{"formula": "KNO3 phase IV", "sg": "Pnma", "xc": "r2SCAN", "remark": "without LO-TO splitting", "highest optical phonon frequency at Γ [cm^-1]": 1447}
{"formula": "Sr7Ir4O19", "sg": "P-1", "xc": "r2SCAN", "remark": "without LO-TO splitting", "highest optical phonon frequency at Γ [cm^-1]": 761}
{"formula": "UCaKCl6", "sg": "P-31c", "xc": "r2SCAN+U", "remark": "without LO-TO splitting", "highest optical phonon frequency at Γ [cm^-1]": 270}
{"formula": "norsethite barium magnesium carbonate", "sg": "R-3m", "xc": "r2SCAN", "remark": "has imaginary modes; without LO-TO splitting", "highest optical phonon frequency at Γ [cm^-1]": 1462}